Calculated properties

According to r2SCAN+rVV10, VO(S2O7)(SO4) [P-1] has a formation energy of -1.42 eV per atom. According to r2SCAN, Au5GeBi [P4/mmm] has a permittivity at 633 nm (ε1) of -10 and a permittivity at 633 nm (ε2) of 24. At the r2SCAN+rVV10 level, BaCuSb3 [Cmcm] shows a plasma frequency of 5.15 eV, a rms Fermi velocity of 8.87 ×10⁵ m/s, a resistivity times mean free path of 17.4 ×10⁻¹⁶ Ω m², a lowest plasma frequency of 1.43 eV, a highest plasma frequency of 6.70 eV and a resistivity times mean free path along best axis of 10.2 ×10⁻¹⁶ Ω m². According to r2SCAN, Sc6Co5Cu [Immm] has a log moment slope with log volume of 1.86 and a hydrostatic bulk modulus of 95.5 GPa.